{"compound": "SiCl4 on β-Si3N4(0001) (6.0 F/nm², 6.0 NH/nm²)", "system": "coverage 0.67 per nm², intact", "method": "CCSD(T)-corrected RPA+rSE//r2SCAN+rVV10", "remark": "not checked against measurements", "E_slab+ads − E_slab − E_ads,free [eV]": -0.33}
{"compound": "Pt(001)/P4mm-PbTiO3(001)/Pt(001) junction in short circuit", "system": "17 cation planes thick, ending in PbO, at -2% biaxial strain, fcc Pt strained to fit the film, abrupt single-domain model, at the interface that the polarization points away from", "method": "r2SCAN+rVV10", "remark": "not checked against measurements", "d(outermost film cations–first electrode plane) [Å]": 2.65, "buckling of the interfacial electrode plane [Å]": 0.32, "σ_Bader (electrode half next to the interface) [e/nm²]": 1.01, "average net charge on the film's outermost oxygen atoms from Bader analysis [e]": -1.02, "maximum O–cation rumpling at the film's termination (positive for O outward) [Å]": 0.53}
{"compound": "Si0.5Ge0.5(100)-(2×1) with Cl-capped dimers (one Cl per dimer atom) and adsorbed GeH4", "system": "coverage 0.82 per nm², intact", "method": "ωB97M-V//r2SCAN+rVV10", "remark": "not checked against measurements; one random arrangement of the alloy", "E_slab+ads − E_slab − E_ads,free [eV]": -0.16}
{"compound": "bare Mo(110)", "system": "full inhibitor layer of butanethiol (bound by BuSH → C4H9S* + ½ H2), 1.54 nm² cell, 5.9 molecules per nm²", "method": "RPBE//r2SCAN+rVV10", "remark": "r2SCAN+rVV10 missed its lab check on layers' densities and losses", "mean reaction energy, ΔE_rxn, per molecule [eV]": -1.13, "reaction energy for re-adsorption of the most weakly bound molecule [eV]": -0.16}
{"compound": "gaseous AlCl3(NHMe2)", "system": "name: trichloro(dimethylamine)aluminium", "method": "ωB97M-V//ωB97X-D3(BJ)", "change in cation energy upon optimization from the neutral structure to loosely bound fragments [eV]": -1.03}
{"compound": "freestanding corundum-type Al2O3 (α phase, R-3c) nanosheet with (11-20) faces and a thickness of 6 cation layers", "system": "indexed on a 4.8 × 4.8 × 13.0 Å cell, with 2 NH3 taken up on each face per 36 Å² cell", "method": "r2SCAN+rVV10", "remark": "not checked against measurements", "Δd_1,2/d_bulk (cation layers counted from the surface, average of both surfaces) [%]": 0.1, "Δd_2,3/d_bulk (cation layers counted from the surface, average of both surfaces) [%]": 0.2, "Δd_3,4/d_bulk (cation layers counted from the surface, average of both surfaces) [%]": -0.1}
{"compound": "wurtzite GaN containing 8.33 at.% erbium relative to total cations", "system": "stress-free, one quasi-random Ga44Er4N48 cell", "method": "DFT-HSE06", "remark": "not checked against measurements", "c-axis longitudinal speed of sound under open-circuit conditions [km s⁻¹]": 7.33}
{"compound": "amorphous InGaZnO4 (cooled at 3 K/ps)", "system": "Zn atom (bonded to 4 O; to 5 O without the defect; 2.32 Å from the defect) at an O vacancy (charge +2; the missing O was bonded to 1 In, 1 Ga and 2 Zn; nearest metals Zn at 2.1 Å, Zn at 2.3 Å, In at 2.5 Å, Zn at 3.0 Å and Ga at 3.1 Å)", "method": "DFT-r2SCAN", "remark": "such values missed their lab check; a learned potential made the glass; includes a lasting rearrangement of the glass", "nuclear quadrupole coupling constant C_Q of ⁶⁷Zn [MHz]": -20.6, "EFG tensor asymmetry": 0.78}
{"compound": "α-cristobalite SiO2(101) with 4.9 single silanols per nm²", "system": "reaction O-H* + Zr(NMe2)4 → O-Zr(NMe2)3* + HNMe2 (first ligand exchange), 1.63 nm² cell", "method": "HSE06-D3(BJ)//r2SCAN+rVV10", "remark": "r2SCAN+rVV10 missed its lab check on barriers; no saddle was found; the barrier from the intact adsorbed state is unknown", "energetic span of the reaction path, desorption included (largest rise from any state to a later one) [eV]": 0.83}
{"compound": "CH3NH adsorbed on Co(0001)", "method": "r2SCAN+rVV10//rev-vdW-DF2", "remark": "the same calculation in rev-vdW-DF2 missed its lab check", "formation energy w.r.t. CH4(g) + NH3(g) + H2(g) [eV]": 0.48}
{"compound": "bare (0001) face of ruthenium", "system": "reaction [C2H5O]* + Hf(OtBu)4 → OtBu* + [C2H5O]Hf(OtBu)3 (Hf(OtBu)4 = tetrakis(tert-butoxo)hafnium) at a full inhibitor layer of ethanol (bound by EtOH → C2H5O* + ½ H2; 5.7 per nm²), 1.57 nm² cell", "method": "rev-vdW-DF2//r2SCAN+rVV10", "remark": "not checked against measurements; from a constrained structure, not a true saddle", "saddle-point energy relative to the isolated reactants [eV]": 3.63, "transition-state energy relative to the adsorbed state [eV]": 4.36}
{"compound": "gaseous SiHFCl", "system": "name: chlorofluorosilyl radical", "method": "r2SCAN-D4//ωB97X-D3(BJ)", "adiabatic ionization energy [eV]": 8.18}
{"compound": "gas-phase ion-pair formation e⁻ + AlCpH2 → AlCpH⁺ + H⁻ + e⁻", "method": "B2GP-PLYP-D3(BJ)//ωB97X-D3(BJ)", "remark": "not checked against measurements", "0 K thermochemical threshold energy [eV]": 8.08}
{"compound": "amorphous In-Zn mixed oxide with a molar In-to-Zn ratio of 1:1", "system": "H atom (neighbours Zn at 1.82 Å (which has 4 O), Zn at 1.82 Å (4 O); nearest O at 2.35 and 2.65 Å) at interstitial H (charge 0; as H on metal; nearest metals Zn at 1.8 Å, Zn at 1.8 Å, Zn at 2.9 Å, Zn at 3.1 Å and In at 3.6 Å)", "method": "DFT-r2SCAN", "remark": "a learned potential made the glass; this form is never the stable one in HSE06", "l = 0 component of the spin population in the atom's PAW augmentation sphere [electrons]": 0.188}
{"compound": "MoSi2", "space_group": "I4/mmm", "system": "Zn migration by the vacancy mechanism, on Si's site, paired with a vacancy of Si", "method": "DFT-r2SCAN", "Q_Bader(Zn), lowest-energy state [e]": 0.16, "local magnetic moment on Zn in the most stable configuration [μ_B]": 0.0, "defect-induced volume change upon relaxation, lowest-energy state [Å^3]": 0.4, "minimum Zn-Si distance in the ground state [Å]": 2.52, "minimum Zn-Mo distance in the ground state [Å]": 2.64}
{"compound": "dissociation step *Ir(PF3)4 → *Ir(PF3)3 + *PF3 on the (110) facet of IrAl terminated by both Al and Ir", "method": "optB88-vdW//rev-vdW-DF2", "remark": "the same calculation in rev-vdW-DF2 missed its lab check; the saddle is mainly another motion than the bond's breaking", "intrinsic activation energy of the surface step, from the adsorbed reactant [eV]": 0.08}
{"compound": "(122) twin boundary in m-HfO2", "method": "DFT-r2SCAN", "remark": "not checked against measurements", "ideal work of separation referenced to relaxed pristine surfaces [J m-2]": 2.17, "bulk cleavage energy on the grain boundary planes [J m-2]": 3.49}
{"compound": "bare (111) face of platinum", "system": "reaction MoCl5 → MoCl4* + Cl* at a full inhibitor layer of bis(dimethylamino)dimethylsilane (bound by SiMe2(NMe2)2 → SiC6H17N2* + ½ H2; 1.2 per nm²), less one molecule per cell,, 1.67 nm² cell", "method": "optB88-vdW//r2SCAN+rVV10", "remark": "not checked against measurements", "saddle-point energy relative to the isolated reactants [eV]": -2.72, "shift of the transition-state energy by the inhibitor, inhibited less uninhibited surface, each at its best site [eV]": -0.37, "energy of the adsorbed products relative to the separated reactants [eV]": -2.87}
{"compound": "free-standing rock-salt (Fm-3m) AlN(110) slab with 3 cation layers", "system": "bare", "method": "r2SCAN+rVV10", "remark": "not checked against measurements", "effective coordination number (ECN) in cation layer 1 from the surface, top and bottom averaged": 4.0, "effective coordination number (ECN) in cation layer 2 from the surface, top and bottom averaged": 6.0}
{"compound": "amorphous SiOCN containing 11 atomic percent hydrogen (modeled as Si40O40N18C10H14)", "system": "one He atom, at one cell's bottleneck, in a ring of 11 Si, 2 C, 2 N and 7 O atoms, centred 2.25 Å from the nearest atom of the undisturbed glass, closest contact He to H 2.28 Å", "method": "transition-state theory on r2SCAN+rVV10", "remark": "not checked against measurements; the glass is a bond-switching model; uncertain by an order of magnitude or more; a real film may be far more permeable", "log10 permeability coefficient (mol m⁻¹ s⁻¹ Pa⁻¹) for that cell at 25 °C, dilute gas": -13.4, "log10 permeability coefficient (mol m⁻¹ s⁻¹ Pa⁻¹) for that cell at 200 °C, dilute gas": -13.1, "log10 permeability coefficient (mol m⁻¹ s⁻¹ Pa⁻¹) for that cell at 400 °C, dilute gas": -13.0}
{"compound": "bare (110) face of tungsten", "system": "reaction Hf(NEtMe)4 → C12H31HfN4* + H* (by C-H scission; Hf(NEtMe)4 = tetrakis(ethylmethylamido)hafnium) at a full inhibitor layer of ethanol (bound by EtOH → C2H5O* + ½ H2; 6.7 per nm²), 1.48 nm² cell", "method": "rev-vdW-DF2//r2SCAN+rVV10", "remark": "not checked against measurements; an unconfirmed saddle; the inhibitors move aside, over an unknown barrier", "saddle-point energy relative to the isolated reactants [eV]": 2.05, "transition-state energy relative to the adsorbed state [eV]": 2.70, "shift of the transition-state energy by the inhibitor, inhibited less uninhibited surface, each at its best site [eV]": 4.87}
{"compound": "gas-phase dissociative electron attachment e⁻ + Me2O → OCH3⁻ + CH3", "system": "parent molecule: dimethyl ether", "method": "ωB97M-V//ωB97X-D3(BJ)", "remark": "not checked against measurements", "0 K thermochemical threshold energy [eV]": 2.02}
{"compound": "gaseous MgCpBr⁺", "system": "doublet, cation of: bromo(cyclopentadienyl)magnesium", "method": "ωB97X-D3(BJ)", "Mg Hirshfeld charge [e]": 0.67, "cyclopentadienyl Hirshfeld charge q(Cp) [e]": 0.57, "Br Hirshfeld charge [e]": -0.25, "Hirshfeld spin population on the Mg atom": 0.06, "total Hirshfeld spin population of the C5H5 fragment": 0.93, "Hirshfeld spin population on the Br atom": 0.01}
{"compound": "Re–Re pair (neutral atoms, isolated)", "system": "lowest electronic state found", "method": "scalar-relativistic r2SCAN", "highest occupied molecular orbital (HOMO) energy at r = 0.45 Å [eV]": -3.22, "highest occupied molecular orbital (HOMO) energy at r = 0.5 Å [eV]": -4.21, "highest occupied molecular orbital (HOMO) energy at r = 0.6 Å [eV]": -3.44, "highest occupied molecular orbital (HOMO) energy at r = 0.7 Å [eV]": -4.07, "highest occupied molecular orbital (HOMO) energy at r = 0.8 Å [eV]": -4.31, "highest occupied molecular orbital (HOMO) energy at r = 0.9 Å [eV]": -4.69}